DFT results

hydroxylated monoclinic HfO₂(1̄11) slab carrying 2.3 terminal OH groups, 2.3 bridging OH groups and 2.3 H₂O molecules per square nanometer of surface, F atom (bonded to Mo, and to Hf of the surface; accepting an H bond from O; F-Mo 2.12 Å, F-surface Hf 2.16 Å; one of 2 alike) of intact adsorbed MoF6, adsorbate coverage of 0.76 per nm²
functional: HSE06 ΔSCF on r2SCAN+rVV10 geometries
remark: not checked against measurements; a bond of the surface opens
F 1s binding energy shift relative to F bonded to Mo in gas-phase MoF₆: -3.63 eV